Calculated properties

compound  space group  case  functional  density of states N(E) averaged over approximately E_F ± 0.2 eV [states/eV per atom]
CoRh4Al5  P4/m  at 5 gigapascals  DFT-PBE  0.286